{"formula": "α-cristobalite SiO2(101) with 4.9 single silanols per nm²", "case": "Hf atom (in Cl2H3HfN2; bonded to 2 N and 2 Cl, and to 2 O of the surface) of the adsorbed product of the step O-HfCl3* + N2H4 → O-HfCl2(NHNH2)* + HCl (earlier: HfCl4 binds at O-H and loses Cl as HCl), coverage 0.61 per nm²", "xc": "r²SCAN ΔSCF on r²SCAN+rVV10 geometries", "remark": "not checked against measurements; the product may have lower forms; less sure for a transition metal in a compound", "Hf 4f7/2 XPS peak shift in binding energy, referenced to Hf with 4 bonded Cl neighbours in HfCl4 vapour [eV]": -1.64, "ΔBE_initial(Hf 4f7/2) vs. Hf bonded to 4 Cl in HfCl4(g) [eV]": -1.04, "Hf 4f7/2 core-level shift minus its initial-state part, relative to Hf bonded to 4 Cl in gas-phase HfCl4 [eV]": -0.60}
{"formula": "F on O's site in amorphous In-Ga-Zn oxide (In:Ga:Zn = 2:1:1)", "case": "at an O site originally bonded to Ga at 1.79 Å, Zn at 1.93 Å, In at 2.08 Å", "xc": "HSE06 hybrid DFT", "remark": "a learned potential made the glass; not checked against measurements; one site in one model", "energy change on filling the oxygen vacancy from ½F2 (charge 0 before and +1 after, Fermi level at the conduction band edge, negative if favourable) [eV]": -4.62, "energy change on filling the oxygen vacancy from ½F2 (charge +2 before and +1 after, Fermi level at the conduction band edge, negative if favourable) [eV]": -4.92}